First-principles data

compound  system  functional  remark  vertical ionization energy [eV]  adiabatic ionization energy [eV]  vertical electron affinity [eV]  adiabatic electron affinity [eV]  anion vertical detachment energy [eV]
gaseous GeH(NMe2)2  name: bis(dimethylamido)hydridogermanium  PBE0-D3(BJ)//ωB97X-D3(BJ)  not checked against measurements  6.62  5.88  0.64  1.54  2.36